First-principles data

At the PBEsol level, WGe$_2$ (tungsten digermanide) [#139] shows a D(E) averaged from about 0.2 eV below to about 0.2 eV above E$_F$ of 0.286 states/eV per atom and an average Fermi velocity of 4.589 10⁵ m/s.
According to r2SCAN, Sn$_2$Te$_3$ [#166] (remark: doubtful: it includes the strain energy of another functional's geometry) has a ΔH$_f$ of -0.2 eV/atom.